r²SCAN run on BaIrIn2 in Cmcm, (100) surface, ending in BaIrIn2 over BaIrIn2 finished: tensile surface stress averaged over directions = 0.6 N/m
r²SCAN run on 2-manganese tetraphosphide, (010)-oriented surface, outermost layer P, subsurface P and Mn finished: surface energy = 1.03 J/m2
r²SCAN run on ordered In0.5Ga1.5O3 in P-1, #2, neutral V_{Ga} defect, site 2i at 0.11 0.17 0.71, Ga-rich finished: formation energy = 9.22 eV
r²SCAN run on CaAuAl in Pnma, #62, (101)-oriented surface, outermost layer CaAu, subsurface Ca finished: tensile surface stress averaged over directions = 0.7 N/m
r2SCAN with HSE06 band edges run on Sr7GeN6 in Pbcn, #60, Li_{Sr} defect, site 8d at 0.04 0.24 0.52, in equilibrium with the phases into which the crystal would decompose (remark: further charges may be stable) finished: formation energy with Fermi level in mid gap = 1.36 eV
r2SCAN+U run on SrMnF6 in R-3m, #166, (01-12)-oriented surface, outermost layer F, subsurface 2 F, from the bulk band edges finished: ionization potential = 9.34 eV
r²SCAN run on Ca5Cu6O12 in P2/c, #13, (010)-oriented surface, outermost layer 2 Ca (out of 5 Ca), subsurface 2 O and 2 O, from the bulk band edges (remark: The ionisation energy lies outside the usual range, so it may be wrong) finished: ionization potential = 2.38 eV
r2SCAN with HSE06 band edges run on orthorhombic BaCu2Se2, Cu_{Ba} defect finished: transition level above valence band (0/-1) = 0.03 eV, transition level below conduction band (0/-1) = 1.66 eV, transition level above valence band (-1/-3) = 1.35 eV, transition level below conduction band (-1/-3) = 0.33 eV
r2SCAN+rVV10 with HSE06 band edges run on Au2O(SeO3)2 in Pba2, O vacancy, site 2a at 0 0 0.69 finished: unpaired electrons (charge 0) = 0.00, unpaired electrons (charge -1) = 1
HSE06 run on wolframite-type ScTaO4 in P2/c, interstitial Ta (remark: further charges may be stable) finished: transition level above valence band (-2/-3) = 5.37 eV, transition level below conduction band (-2/-3) = 0.45 eV
r2SCAN+rVV10 run on HfVTe4 in P2/m, #10 finished: layer net moment = 1.49 μB per formula unit, layer thickness between outermost nuclei = 3.57 Å, layer strain when freed = 0.0 %, layer spacing in the crystal = 6.96 Å, shortest contact between layers = 4.03 Å
r²SCAN run on MgCuP in Pnma, #62, neutral V_{Mg} defect, Mg-rich finished: formation energy = 1.01 eV